1. Mo2C (Pbcn), O migration by the interstitial mechanism, in the fastest direction, along [001]: RPBE + harmonic transition-state theory on rescaled r2SCAN geometries and vibrations (remark: not checked against measurements; the lowest interstitial has a host atom off its site, which may take a high barrier to reach; in the undisturbed crystal it would dissolve less, bind to vacancies more strongly and perhaps move faster; most of the impurity would be trapped at vacancies, so a measured diffusivity would be lower; reaching this path from the most stable site may cost more) log10 diffusivity (m²/s, T = 100 °C) -17.3, log10 diffusivity (m²/s, T = 400 °C) -12.6, log10 diffusivity (m²/s, T = 800 °C) -10.4, diffusion activation energy Q (from the slope of the Arrhenius plot at 400 °C) 0.78 eV, log10 D_0 (D_0 in m²/s, T = 400 °C) -6.8
2. cubic molybdenum (Mo) (Im-3m, cubic), migration of the I interstitial: r2SCAN+rVV10 + harmonic transition-state theory on rescaled r2SCAN geometries and vibrations (remark: not checked against measurements; the small cell strains the interstitial, raising its energy; the small cell strains the saddle, raising its energy; most of the impurity would be trapped at vacancies, so a measured diffusivity would be lower) log10 diffusivity (m²/s, T = 100 °C) -15.5, log10 diffusivity (m²/s, T = 400 °C) -12.1, log10 diffusivity (m²/s, T = 800 °C) -10.6, diffusion activation energy Q (from the slope of the Arrhenius plot at 400 °C) 0.56 eV, log10 D_0 (D_0 in m²/s, T = 400 °C) -8.0